DFT results

Calculations on Na2AlGaSe4 in I-42m with HSE06+BSE yield a 589 nm refractive index with excitonic contributions included of 2.707.
With DFT (PBEsol), we obtain for rhombohedral Ba2PdSe in R-3m, #166 a heat of formation of -1.16 eV/atom.
Calculations on Co4N in Pm-3m with r2SCAN+SOC yield a net magnetization of 1.35 μ_B/atom.
Calculations on NaAgLiRhH6 in P3m1 with HSE12s yield a calculated band-gap energy of 3.02 eV.
With hybrid DFT (HSE06), we obtain for orthorhombic In5N2PAs2 in Imm2, #44 a V/N of 21.8 Å³ per atom.
Calculations on orthorhombic CoAu2CuSn2 in Immm, #71 (uniaxial strain ε = -1.5% along [100]) with DFT (PBEsol) (remark: not the ground state) yield a lattice parameter along the a axis of 3.818 Å, a lattice parameter b of 4.205 Å, a cell parameter along the c axis of 12.82 Å, a mass per unit volume of 12.17 g cm⁻³, an average nearest-neighbor distance of 2.644 Å and a minimum distance from Sn to its nearest neighbors of 2.700 Å.
With DFT (r2SCAN), we obtain for trigonal BaZrAs2O8 in P-3, #147 a CBM effective mass of 1.51 m_0.
Calculations on Ti8Mo2NiPt in I4/mmm with PET-OMat-S (machine-learned potential) yield a heat of formation of -0.27 eV/atom.
Calculations on IrGe2 in Fm-3m with DFT (r2SCAN) yield a lattice parameter along the a axis of 5.919 Å, a mass per unit volume of 10.81 g cm⁻³, an average nearest-neighbor distance of 2.563 Å and a minimum distance from Ir to any other atom of 2.563 Å.
Calculations on rhombohedral PdPt2As2 in R-3m, #166 (with the lattice vectors of PdPt2Sb2) with hybrid DFT (HSE06) yield a min. optical phonon freq. at Γ (imag. as negative) of -62.75 cm⁻¹.
With SevenNet-0 (machine-learned potential), we obtain for orthorhombic Cu2SnTe3 in Imm2, #44 a V/N of 29.4 Å³ per atom.
With SCAN+rVV10, we obtain for monoclinic ordered In0.6Ga0.4As0.8P0.2 in Cm, #8 (remark: doubtful: the cell isn't fully relaxed) a CBM effective mass of 0.02 m_0.